Simulation summary

Within r²SCAN+rVV10, tetragonal (P42/nmc) Hf0.5Zr0.5O2 with Ca on 3.12% of the cation sites and compensating vacancies on 1.56% of the O sites (clamped to the polar phase's (111) plane at -1% biaxial strain, in its own lowest orientation, one quasi-random Zr16Hf15CaO63 cell) (remark: not checked against measurements; the tetragonal cell is distorted, and is tetragonal only on average) is found to have a minimum pseudocubic lattice parameter of 5.090 Å, an intermediate-length cell edge in the pseudocubic setting of 5.100 Å and a longest pseudocubic axis of 5.161 Å.